Calculated properties

| crystal | system | theory | remark | result |
|---|---|---|---|---|
| antipolar orthorhombic (Pbca) HfO2 with Ta on 3.12% of the cation sites and N on 1.56% of the anion sites | stress-free, one quasi-random Hf31TaO63N cell | r2SCAN+rVV10 | not checked against measurements | E − E_Pca2_1 -18.5 meV per formula unit |
| CH₂C(ads) → CH₂(ads) + C(ads) on Mo(111) | - | harmonic transition-state theory on rev-vdW-DF2 | this method missed its lab check on barriers | lg(k_fwd/s⁻¹) at 200 °C 4.6; lg(k_fwd/s⁻¹) at 300 °C 6.1; lg(k_fwd/s⁻¹) at 400 °C 7.1; common logarithm of the rate constant of the back reaction in s⁻¹ per site, at 300 °C and unit coverages 7.5 |
| Si₀.₅Ge₀.₅(100)-(2×1) with its dimer atoms each bearing one H | etch step (*Si)2GeF2 + HF(g) → (*Si)GeF3 + *SiH (HF breaking the Ge-Si back bond; once the site has reacted with 1 HF), at a site where one Ge atom starts bonded to F at 1.74, F at 1.76, Si at 2.39, Si at 2.39 Å, 1.22 nm² cell | ωB97M-V//r2SCAN+rVV10 with a CCSD(T) cluster correction | r2SCAN+rVV10 missed its lab check on barriers; one random arrangement of the alloy | activation energy Ea, referenced to the adsorbed state 2.34 eV; ETS relative to the separated reactants 1.93 eV; backward reaction barrier 2.19 eV |
| CO₂ adsorbate on a hydroxylated α-Al₂O₃(0001) surface with a bridging OH coverage of 15.3 per nm² | coverage 0.73 per nm², intact | r2SCAN+rVV10 | - | surface distortion energy 0.02 eV; E_def(adsorbate) 0.02 eV; interaction energy of the deformed adsorbate and surface -0.45 eV; nonlocal dispersion component of E_ads -0.14 eV; ΔZPE_ads 0.02 eV; highest harmonic vibrational frequency of the adsorbate 2395 cm⁻¹ |